Simulation summary

PET-OMat-S (machine-learned potential) predicts that Ti6CrMn2Ir3 in Cmmm has a volume of 14.2 Å³ per atom.
MS-B86bl gives Hf_Nb (site 2 of 4) in VNb4O12 in P1 (1 in 8) (remark: doubtful) a calculated widest gap near the Fermi level of 1.610 eV.
HISS predicts that MgZn2O3(11-20) surface in P-3m1 (4.5 Å film) has an electron affinity of 3.73 eV.
HSE06 predicts that Y4BiTe3(100) surface in I4/mmm (12.2 Å film) has a calculated band gap of 0.00 eV.
r²SCAN gives the (10-11) surface of CaMg2P2O8 in P-3 (11.5 Å film) an ionization potential of 6.91 eV.
r²SCAN predicts that La5In3 in C2/c has a lattice constant a of 14.41 Å, a lattice constant b of 12.95 Å and a lattice constant c of 6.322 Å.
r²SCAN predicts that Zr2AuC(001) surface in Cmcm (9.3 Å film) has a surface energy of 1.69 J/m².
LDA predicts that Bi substituting for As (next to 6 Zr) in HfZr3Sb2As2 in P3m1 (1 in 8) (remark: doubtful: it includes the strain energy of another functional's geometry) has a substitution energy of 2.42 eV.
HSEsol predicts that a thin film exposing the (11-20) face of MgCd2HgTe4 (about 9 Å thick, with S for the outermost Te) has an electron affinity of 4.28 eV.
LDA predicts that a neutral V-on-Ge antisite in V6Ge2P in P31m (27-atom cell) has a density of states within about 0.4 eV of the Fermi level of 0.811 states/eV per atom.
vdW-DF3-opt2 gives Hf2SeTe3 in Pm a density of states within about 0.2 eV of the Fermi level of 0.188 states/eV per atom.
r²SCAN gives neutral Ba_Au in Ba5AuAg4 in P4/mmm (40-atom cell, from the pure elements) a defect formation energy of 2.55 eV.